With r²SCAN, we obtain for bcc W Σ3 (111)[1-10] symmetric tilt grain boundary containing Ag solute (one solute per 0.70 nm² of boundary area) (remark: not checked against measurements) a free-surface segregation energy from a substitutional site in bulk W (negative if bound) (solute at its most stable site on either fracture surface) of -3.00 eV.